Computed values

At the HISS level, a sheet of Ge6SnSe8 shows a calculated widest gap near the Fermi level of 1.367 eV and a calculated gap between filled and empty levels of 1.367 eV.
At the MS-B86bl level, LaAuAgGe2 (space group I-4m2) (remark: doubtful: it includes the strain energy of another functional's geometry) shows a formation energy of -0.64 eV/atom.
According to r²SCAN, a neutral Rb-site vacancy (10-fold site) in RbSO2H (space group C2/m) (40 atoms/cell) has a mean outward shift of the defect site's first shell of neighbours of 0.073 Å and a largest shift of a host atom of 0.314 Å.
According to r2SCAN+D3(BJ), N substituting for O (site 1 of 2) in KNaWO2F4 (space group P4/nmm) (12.5% N doping) has a net spin moment of the cell of 1 μB and a largest spin moment on one atom of 0.516 μB.